Simulation summary

r2SCAN-D4/SMD//B3LYP-D4 predicts that the cleavage of the B–O bond in the borosilicate glass model cluster B(OH)2-OSi(OH)3 by aqueous H3PO4 (2 further explicit waters, etchant at 1 mol/L, an alternative to the lowest path found, associative path) (remark: this method missed its lab check) has a Gibbs free energy barrier at 25 °C (largest rise from the reactants or any preceding minimum) of 57.1 kJ mol⁻¹.